Calculated properties

With LDA, we obtain for Ce2SiGe in Pmn2_1 a magnetic moment of 0.19 μB per atom.
With LDA, we obtain for a (111) film of W (about 7 Å thick, with Fe for the outermost W) a magnetic moment of 0.52 μB per atom.
Calculations on the (110) facet of CrFeCoZn in F-43m (4.1 Å film) with LDA yield a magnetic moment of 1.54 μB per atom.
Calculations on an atomically thin sheet of MnBi2Te4 in R-3m (1 layer) with TPSS yield a magnetic moment of 0.71 μB per atom.